AgTaS3 in Cmcm, (001) surface, ending in half a plane of Ag over S | r2SCAN | shift of the outer Ag atoms toward the vacuum, relative to the slab midplane: -1.11 Å
CaCoN3 in C2/m, monoclinic, (001) surface plane, top layer N, then N | r2SCAN | shift of the outer N atoms toward the vacuum, relative to the slab midplane: -0.42 Å
tellurium(IV) oxide in Ima2, orthorhombic, (110) surface plane, top layer O, then Te | r2SCAN | shift of the outer O atoms toward the vacuum, relative to the slab midplane: -0.23 Å
Ta2CoAl3 in R-3m, rhombohedral, (01-12) surface plane, top layer a half layer of Al, then Ta | r2SCAN | shift of the outer Al atoms toward the vacuum, relative to the slab midplane: 0.07 Å